Calculated properties

ZrO2 in the polar orthorhombic Pca2_1 structure with Sr replacing 3.12% of the cations and O vacancies on 1.56% (compensating) and 3.12% (uncompensated) of the O sites, at zero stress, single quasirandom Zr31SrO61 supercell without domain walls, tensor axes: 1 long axis, 3 along P (P = 0 in fluorite) by GGA-PBEsol (remark: not checked against measurements) -> 33 component of the piezoelectric strain tensor d -4.2 pm/V, 31 component of the piezoelectric strain tensor d -0.1 pm/V, 32 component of the piezoelectric strain tensor d -3.3 pm/V, 15 component of the piezoelectric strain tensor d -1.8 pm/V, 24 component of the piezoelectric strain tensor d 9.5 pm/V, clamped-film piezoelectric coefficient d33,f along c -5.37 pm/V
polar orthorhombic (Pca21) HfO2 with Y on 12.5% of the cation sites, Ge on 6.25% of the cation sites and compensating vacancies on 3.12% of the O sites, stress-free, one quasi-random Hf26Y4Ge2O62 cell, single domain, axis 1 the long one and 3 along the polarization as counted from fluorite by r2SCAN+rVV10 (remark: not checked against measurements; functionals disagree widely) -> 33 component of the piezoelectric strain tensor d -2.2 pm/V, clamped-film piezoelectric coefficient d33,f along c -2.97 pm/V
wurtzite Zn0.67Mg0.33O with Ca on 16.7% of the cation sites, stress-free, one quasi-random Zn24Mg16Ca8O48 cell, single domain by r2SCAN+rVV10 (remark: this method missed its lab check) -> 33 component of the piezoelectric strain tensor d 37.3 pm/V, 31 component of the piezoelectric strain tensor d -15.2 pm/V, 15 component of the piezoelectric strain tensor d -10.2 pm/V, clamped-film piezoelectric coefficient d33,f along c 13.74 pm/V
wz-GaN:Zn,Ge with 25% Zn and 25% Ge as percentages of all cation sites, zero pressure, one Ga24Zn12Ge12N48 SQS, single-domain state by HSE (remark: the same calculation in r2SCAN+rVV10 missed its lab check) -> 33 component of the piezoelectric strain tensor d 2.4 pm/V, 31 component of the piezoelectric strain tensor d -1.3 pm/V, 15 component of the piezoelectric strain tensor d -2.9 pm/V, clamped-film piezoelectric coefficient d33,f along c 1.80 pm/V
polar orthorhombic (Pca21) Hf0.5Zr0.5O2 with Ba on 6.25% of the cation sites and Nb on 12.5% of the cation sites, stress-free, one quasi-random Hf13Zr13Nb4Ba2O64 cell, single domain, axis 1 the long one and 3 along the polarization as counted from fluorite by GGA-PBEsol (remark: not checked against measurements) -> 33 component of the piezoelectric strain tensor d -1.8 pm/V, 31 component of the piezoelectric strain tensor d -5.3 pm/V, 32 component of the piezoelectric strain tensor d -4.4 pm/V, 15 component of the piezoelectric strain tensor d -4.5 pm/V, 24 component of the piezoelectric strain tensor d 8.5 pm/V, clamped-film piezoelectric coefficient d33,f along c -4.89 pm/V